DFT results

| formula | symmetry | method | result |
|---|---|---|---|
| AlGd3O6 | Cmc2_1 | r²SCAN+rVV10 | largest longitudinal piezoelectric strain coefficient 2.32 pC/N; largest longitudinal piezoelectric stress coefficient 0.23 C/m²; largest transverse coefficient e31,f of a clamped film 0.37 C/m²; hydrostatic piezoelectric coefficient 0.7 pC/N; least principal strain coefficient in a field along the polar axis -1.0 pC/N; largest piezoelectric shear coefficient 5.7 pC/N |
| B2 AgSc | - | r²SCAN | bulk modulus 89 GPa |